Computed values

At the DFT (r2SCAN) level, CuIn2AsTe2 (I-4m2) shows a phonon mean free path at which the normalized cumulative κL reaches 0.5 (BTE with r2SCAN, T = 300 K) of 115.0 nm, a fractional four-phonon contribution to the inverse lifetime of heat-carrying phonons at 300 K from Boltzmann transport theory at the r2SCAN level of 16.6 % and a r2SCAN gain in phonon thermal conductivity at 300 K with all elements monoisotopic of 1.05 %.
According to Boltzmann equation in r2SCAN, LiGe2VO6 (P21/c) (remark: without scattering by spins) has a lattice thermal conductivity anisotropy ratio κ_max/κ_min at 300 K (BTE, r2SCAN) of 1.26, a lowest directional κL at 300 K (r2SCAN, phonon BTE) of 3.33 W/m·K and a r²SCAN-calculated mean κph at 300 K of 3.89 W/m·K.
At the r2SCAN+DMFT at 600 K with no U on the anions, paramagnetic, from the conductivity under 0.5 eV level, Ti6O2N (P-31m) shows an effective plasma frequency ωp from the DMFT optical spectral weight below 0.5 eV of 3.36 eV.
According to HSE06+D3, GaAl(PO4)2 (C2) has a volume of 13.7 Å³ per atom.
According to r2SCAN+rVV10, Sn4SbTe5 (I4/mmm) has a plasma frequency along the a axis of 4.03 eV, a Drude plasma frequency for E ∥ b of 4.03 eV, a plasma frequency for light polarized along c of 2.63 eV and an intraband plasma frequency maximised over crystal directions of 4.03 eV.
According to DFT-PBEsol, Sr2PtIn3 (Cm) has an intrinsic resistivity at 300 K of 33.6 μΩ-cm.
At the ensemble Monte Carlo (on r2SCAN's valleys corrected by HSE06) level, CuZnGaSe3 (Cm) shows an average electron velocity over the first 50 nm at 100 kV/cm of 4.11 10⁷ cm/s and a drift velocity of electrons in an electric field of 100 kV/cm of 0.90 10⁷ cm/s.
At the DFT-PBEsol level, the (10-12) surface of Ta5N6 (P63/mcm) shows a surface energy of 2.21 J/m^2.
According to DFT (r2SCAN), Y5Co19P12 (P-62m) has an avg. imaginary dielectric constant from band-to-band transitions (800–2500 nm) of 31.4, a volume-normalized absorption cross-section of a small spherical particle in water, averaged over λ = 700–1350 nm of 4.4 μm² per μm³ and a volume-normalized absorption cross-section of a small spherical particle in water, averaged over λ = 400–700 nm of 14.6 μm² per μm³.
According to DFT (r2SCAN), AgScTe2 (P-421m) has a formation energy of -0.92 eV/atom.
According to r2SCAN+rVV10, a (111) slab of niobium tetrachloride (C2/m) has a surface energy of 0.23 J/m^2.
At the DFT (r2SCAN) level, ScIrSi (Pnma) shows a ρph(300 K) along the best-conducting direction (r2SCAN) of 60.25 μΩ-cm.
According to DFT (r2SCAN), Ti3Si4 (Cmcm) has a net magnetization of 0.00 μB per atom.
At the r2SCAN+rVV10 level, K2HgSnTe4 (I-42m) shows a density of 5.58 g cm⁻³, a decomposition energy ΔEd (compound minus competing phases) of -24 meV/atom and a cohesive energy (E_coh) of 2.70 eV/atom.
According to r2SCANh, indium(II) chloride (Pnna) (remark: without LO-TO splitting) has a highest-frequency Γ mode without LO–TO splitting of 333 1/cm.
According to DFT (r2SCAN), Sc3Mg4Al (Im-3m) has a volume of 22.2 Å³ per atom.
At the r2SCAN+U level, double perovskite Ba2NiMoO6 (remark: without scattering by spins) shows a lattice thermal conductivity along the a axis at 300 K from the Boltzmann transport equation with r2SCAN+U of 6.60 W/m·K, a lattice thermal conductivity along the b axis at 300 K (BTE, r2SCAN+U) of 6.60 W/m·K, a c-axis lattice thermal conductivity at 300 K from the Boltzmann transport equation with r2SCAN+U of 6.60 W/m·K, a phonon thermal conductivity κph in the direction where it is highest, from the Boltzmann equation with r2SCAN+U at 300 K of 6.60 W/m·K and a r2SCAN+U BTE mean phonon thermal conductivity at 300 K neglecting phonon-isotope scattering of 6.71 W/m·K.
At the r2SCAN+rVV10 level, Rb2InGe4As7 (P21/m) shows a calculated energy gap of 0.59 eV.
At the DFT (r2SCAN) level, TaMo3Ga2C2 (P3m1) shows a formation energy of -0.23 eV/atom.
According to Eliashberg theory (on r2SCAN's linear response, with PBEsol's spin-orbit correction), MgSn (P4/mmm) has a Sommerfeld coefficient γ (r2SCAN, SOC-corrected where applicable) of 3.39 mJ/(mol K²), an anisotropic Migdal–Eliashberg critical temperature Tc (r²SCAN, SOC-corrected where applicable) of 4.4 K, a r2SCAN electron-phonon coupling constant λ including any spin-orbit correction of 0.90, a r2SCAN-based isotropic Migdal–Eliashberg critical temperature corrected for spin-orbit interaction where applicable of 4.2 K, a relative spread of the superconducting gap over the Fermi surface (r2SCAN, with any SOC correction) of 41 % and a clean-limit λL (r2SCAN, SOC-corrected where applicable) of 28 nm.
According to DFT (r2SCAN), In3Al5O12 (Ia-3d) has a TD-DFT optical penetration depth δp at λ = 30.4 nm of 15.0 nm, a TD-DFT optical penetration depth δp at λ = 58.4 nm of 6.7 nm, a reflectance at a wavelength of 30.4 nm from time-dependent density functional theory of 0.90 % and a reflectance at a wavelength of 58.4 nm from time-dependent density functional theory of 16.6 %.
According to r2SCAN+rVV10, a (02-21) slab of Ho2FeAl3 (R-3m) has an electron work function of 3.63 eV.
At the hybrid DFT (HSE06) level, La3NS3 (Pnma) shows a 300 K lattice thermal conductivity (LTC) along a from the Peierls–Boltzmann equation using HSE06 of 1.34 W/m·K, a HSE06 phonon thermal conductivity in the b direction at 300 K from Boltzmann transport theory of 3.46 W/m·K, a κL along c at 300 K (HSE06, phonon BTE) of 1.33 W/m·K, a Λ at κ_cum/κL = 0.5 (HSE06 phonon BTE, 300 K) of 13.6 nm, an average lattice thermal conductivity without isotope scattering at 300 K from the Boltzmann transport equation using HSE06 of 2.05 W/m·K and a 4ph share of the total scattering rate of heat-carrying phonons at 300 K (HSE06 phonon BTE) of 5.0 %.
At the DFT (r2SCAN) level, GaAlSb2 (P-4m2) shows a calculated Kane energy at the minimum direct band gap of 9.99 eV.